{"formula": "cobalt manganese nickel boride (Co4Mn3NiB4)", "sg": "Amm2", "xc": "r²SCAN", "remark": "doubtful", "mean bond length at the Mn site for 15-fold coordination [Å]": 2.490}